Formula & Case & Method & Remark & Result \\
\hline
free pair of neutral boron and lutetium atoms & lowest state found, E(AB) − E(A) − E(B) & scalar-relativistic Hartree-Fock & not checked against measurements & interaction energy (0.45 Å apart) 763.5 eV; interaction energy (0.5 Å apart) 555.5 eV; interaction energy (0.6 Å apart) 313.3 eV; interaction energy (0.7 Å apart) 186.2 eV; interaction energy (0.8 Å apart) 112.3 eV; interaction energy (0.9 Å apart) 68.11 eV \\
an isolated pair of neutral Ni and Au atoms & lowest electronic state found, relative to the separate atoms & scalar-relativistic MP2 & not checked against measurements & interaction energy (0.9 Å apart) 268.0 eV; interaction energy (1 Å apart) 165.0 eV; interaction energy (1.1 Å apart) 103.6 eV; interaction energy (1.2 Å apart) 64.79 eV; interaction energy (1.3 Å apart) 40.69 eV; interaction energy (1.4 Å apart) 24.83 eV \\
free pair of neutral magnesium and xenon atoms & lowest state found, E(AB) − E(A) − E(B) & scalar-relativistic CCSD(T) & not checked against measurements & interaction energy (1.1 Å apart) 84.46 eV; interaction energy (1.2 Å apart) 60.58 eV; interaction energy (1.3 Å apart) 44.26 eV; interaction energy (1.4 Å apart) 32.52 eV; interaction energy (1.5 Å apart) 23.87 eV; interaction energy (1.6 Å apart) 17.48 eV \\
free pair of neutral sodium and iridium atoms & lowest state found, E(AB) − E(A) − E(B) & scalar-relativistic LDA & not checked against measurements & interaction energy (0.6 Å apart) 677.8 eV; interaction energy (0.7 Å apart) 394.5 eV; interaction energy (0.8 Å apart) 240.7 eV \\